PBEsol gives a 2D slab of vanadium disulfide (remark: without LO-TO splitting) a highest phonon wavenumber at q = 0 (without LO–TO splitting) of 431 cm^-1. PBEsol predicts that a 2D slab of ferrous selenide (+0.8% in-plane biaxial strain) (remark: doubtful) has a calculated electronic band gap of 0.00 eV. PW91 predicts that ordered Si0.5Ge0.25Sn0.25 (R3m) (shear strain of +3% between the [11-20] and [0001] directions) has an electronic density of states near the Fermi level (within about 0.2 eV) of 0.051 states/eV per atom, an elastic strain energy of 2.700 meV per atom and a shear stress τ of 1.136 GPa. PBE gives β-silicon nitride (-2.4% biaxial strain in (0001), no Poisson relaxation) (remark: doubtful: it includes the strain energy of another functional's geometry) an elastic strain energy of 54.08 meV per atom. MACE-MPA-0 (machine-learned potential) predicts that RuNb3O8 (Immm) has a ΔE_f of -2.29 eV per atom. r2SCAN predicts that hexagonal argentous oxide (P-3m1) ((0001) in-plane biaxial strain of +3%) has an out-of-plane strain normal to (0001) of -3.732 %. PBE+U gives a 2D slab of VSSe a largest local spin magnetic moment μ_spin of 1.310 μB. PBE+D3 gives ordered Zn0.75Cd0.25F2 (Pm-3m) a ΔE_f of -2.34 eV per atom. PBEsol predicts that W6Ag (Fmmm) ((100) in-plane biaxial strain of +0.8%) has a distance from Ag to its farthest first-shell neighbor of 3.283 Å and an out-of-plane strain normal to (100) of -0.680 %. PBEsol predicts that Co9PtNi2 (P4/mmm) ((001) in-plane biaxial strain of +3%) has a lattice constant a of 3.625 Å, a c lattice constant of 10.09 Å, a density of 10.56 g cm⁻³, a mean nearest-neighbour distance of 2.452 Å, a distance from nickel to the closest atom in its first coordination shell of 2.433 Å and a distance from Ni to its farthest first-shell neighbor of 2.563 Å. PBE gives a 2D slab of BiSbSe3 (remark: doubtful) a CBM depth below vacuum of 4.97 eV. PBE predicts that InGa3Al2N6 (Cm) (-1.5% biaxial strain in the (001) plane) has an electron effective mass m* of 0.19 mₑ. r2SCAN gives alpha-cesium tin triiodide a ΔE_f of -1.18 eV per atom. PBE predicts that Ti2CN (P4/mmm) has an electronic density of states near the Fermi level (within about 0.2 eV) of 0.309 states/eV per atom and an average Fermi velocity of 6.077 10⁵ m/s. MACE-MPA-0 (machine-learned potential) gives Pd8In3Sb (P-6m2) a B_0 of 121 GPa. r2SCAN gives cesium scandium molybdate (P-3m1) an elastic stiffness coefficient c33 of 26.41 GPa, an elastic stiffness coefficient c44 of 16.82 GPa, a polycrystalline Poisson's ratio ν (Hill average) of 0.234, a polycrystalline longitudinal sound velocity of 4.002 km s⁻¹, a transverse sound velocity v_t of the polycrystalline aggregate of 2.358 km s⁻¹ and an elastic Debye temperature θ_D of 287.3 K.